| Formula | Space group | Method | Heat of formation [eV atom⁻¹] |
|---|---|---|---|
| TiTaW | P3m1, trigonal | r²SCAN | 0.0 |